Computed values

According to transition-state theory on HSE06-D3(BJ)//r²SCAN+rVV10, the reaction [C4H7O2]* + Hf(NMe2)4 → NMe2* + [C4H7O2]Hf(NMe2)3* (Hf(NMe2)4 = tetrakis(dimethylamido)hafnium) at a full inhibitor layer of butanoic acid (bound by nPrCOOH + OH* → C4H7O2* + H2O; 5.0 per nm²) on amorphous HfO2 with 6.7 OH per nm² (1.19 nm² cell, gas at 10 Pa) (remark: not checked against measurements; from a constrained structure, not a true saddle; one patch of a glass that a learned potential made; the final products' energy is unknown; with estimated vibrations) has a lg(r_net / s⁻¹) per site, competing pathways excluded, T = 150 °C of -43.8, a lg(r_net / s⁻¹) per site, competing pathways excluded, T = 250 °C of -36.9 and a lg(r_net / s⁻¹) per site, competing pathways excluded, T = 350 °C of -32.2.